Calculated properties

r²SCAN run on AgGaOS (space group #14) finished: interband spacing to the next-higher band at the electron band edge = 0.59 eV, minimum VB1–VB2 splitting over states near the VBM = 0.00 eV, lowest hole effective mass in any crystal direction = 1.03 m₀, effective hole mass m_h* along the direction of largest mass = 7.14 m₀, absolute VBM offset between spin channels = 0.00 eV, energy separation to the next band at the valence band maximum = 0.26 eV
r²SCAN+rVV10 run on Ga₃SiCN₃ (space group #6) finished: interband spacing to the next-higher band at the electron band edge = 1.78 eV, minimum VB1–VB2 splitting over states near the VBM = 0.08 eV, lowest hole effective mass in any crystal direction = 0.39 m₀, effective hole mass m_h* along the direction of largest mass = 2.24 m₀, absolute VBM offset between spin channels = 0.00 eV, energy separation to the next band at the valence band maximum = 0.16 eV